Computed values

Formula; Symmetry; Method; V/N [Å^3/atom]
K2Zn3Te4; Ibam; r2SCAN+rVV10; 31